Computed values

formula & case & method & remark & newly formed Hf–O bond distance in the final state [Å] \\
\hline
non-crystalline InGaZnO$_4$ bearing 6.9 surface OH groups per nm² & reaction O-H* + HfCp(NMe2)3 → O-Hf(C5H5)(NMe2)2* + HNMe2 (first ligand exchange), 1.16 nm² supercell & r2SCAN+rVV10 & one patch of a glass that a learned potential made & 1.93 \\